Computed values

DFT (r2SCAN) gives a neutral Si-site vacancy (next to 6 Ir and 3 Ti) in TiIrSi in P31m (cell size N_atoms = 27) (remark: doubtful: the average over energy may be far from the value at the Fermi level itself, and can even change the other way) a density of states N(E) averaged over approximately E_F ± 0.4 eV of 0.576 states/eV per atom.

r²SCAN+SOC predicts that a neutral Ca-site vacancy (site 1 of 3) in Ca5Pd2Ge in Fmmm (cell size N_atoms = 32) has a density of states N(E) averaged over approximately E_F ± 0.4 eV of 0.459 states/eV per atom.

DFT (r2SCAN) gives Ru substituting for Co (site 1 of 2) in Ti6Co7Al16 in Fm-3m (1 in 7) a density of states N(E) averaged over approximately E_F ± 0.4 eV of 0.523 states/eV per atom, a spin polarization P close to the Fermi level of -19.19 %, a total magnetic moment per cell of 7.996 μ_B and a maximum local spin moment of 0.678 μ_B.

DFT (r2SCAN) gives Ga substituting for Au in Ba2LaAu in P4mm (1 in 8) a density of states N(E) averaged over approximately E_F ± 0.4 eV of 1.188 states/eV per atom.

vdW-DF-cx predicts that a La-on-Sr substitution (12-fold site) in Sr3In11 in C2/m (sublattice concentration 1/6) has a density of states N(E) averaged over approximately E_F ± 0.4 eV of 0.379 states/eV per atom.

DFT (PBEsol) gives neutral antisite Sn on the Ag sublattice in AgSnBi in F-43m (cell size N_atoms = 24) a density of states N(E) averaged over approximately E_F ± 0.4 eV of 0.351 states/eV per atom.

DFT (PBEsol) gives a neutral Pt-site vacancy (8-fold site) in YPt3Ga4 in P4/mmm (cell size N_atoms = 32) a density of states N(E) averaged over approximately E_F ± 0.4 eV of 0.455 states/eV per atom.

r²SCAN+rVV10 predicts that neutral antisite Te on the Y sublattice in YTe2 in P4/nmm (cell size N_atoms = 24) (remark: doubtful: the cell's symmetry or starting geometry may have kept it from a lower structure) has a density of states N(E) averaged over approximately E_F ± 0.4 eV of 0.307 states/eV per atom.

SOGGA11 predicts that an Au-on-Ag substitution (next to 12 Ag) in ZrAg5 in C2/m (sublattice concentration 1/30) has a density of states N(E) averaged over approximately E_F ± 0.4 eV of 0.446 states/eV per atom.

MS-B86bl predicts that Cd substituting for Zn (next to 4 Mg and 8 Pt) in MgPt4Zn3 in I4/mmm (1 in 15) has a density of states N(E) averaged over approximately E_F ± 0.4 eV of 0.231 states/eV per atom.

DFT (PBEsol) gives neutral antisite Ni on the Fe sublattice (next to 4 B, 1 Co, 3 Fe and 7 Ni) in Fe4CoNi3B4 in Amm2 (cell size N_atoms = 36) a density of states N(E) averaged over approximately E_F ± 0.4 eV of 0.893 states/eV per atom, a spin polarization P close to the Fermi level of -23.92 %, a total magnetic moment per cell of 21.61 μ_B and a maximum local spin moment of 1.774 μ_B.

DFT (r2SCAN) predicts that Eu2IrPt3 in R-3m has a density of states N(E) averaged over approximately E_F ± 0.4 eV of 2.467 states/eV per atom, a spin polarization P close to the Fermi level of 82.88 %, a maximum local spin moment of 6.475 μ_B and an energy of mixing ΔE_mix (reference states: EuPt2 and EuIr2, both in space group Fd-3m) of 10.47 meV atom⁻¹.

MS-B86bl gives a neutral Co-site vacancy (site 2 of 2) in VCo4Al5 in P4/mmm (cell size N_atoms = 40) a density of states N(E) averaged over approximately E_F ± 0.4 eV of 0.453 states/eV per atom.

WC gives CGe3 in Pmmn a density of states N(E) averaged over approximately E_F ± 0.4 eV of 0.076 states/eV per atom.

r²SCAN+SOC predicts that neutral antisite Al on the Hf sublattice in HfIr4Al3 in P4/mmm (cell size N_atoms = 32) has a density of states N(E) averaged over approximately E_F ± 0.4 eV of 0.264 states/eV per atom.

rev-vdW-DF2 gives a Ta-on-Sr substitution (17-fold site) in Sr3Zn11 in Immm (16.7% Ta-doped) a density of states N(E) averaged over approximately E_F ± 0.4 eV of 0.398 states/eV per atom.